First-principles data

* RhIn2 [P4/mmm], (100) surface, ending in RhIn over In: r2SCAN electron work function 4.34 eV